DFT results

Compound, Space group, System, Method, Calculated band-gap energy [eV]
Sr2Zr3O8, "C2/m, monoclinic", under 4 GPa, hybrid DFT (HSE06), 5.58